Calculated properties

Calculations on TiCl on N/Ti-terminated TiN(100) with rev-vdW-DF2 yield a shortest adsorbate-to-substrate Ti–N bond distance of 1.86 Å, a shortest bond between an Ti atom of the adsorbate and an Ti atom of the surface of 2.87 Å, a shortest adsorbate-to-substrate Cl–Ti bond distance of 2.70 Å and a d(Ti–Cl) in the adsorbate of 2.32 Å.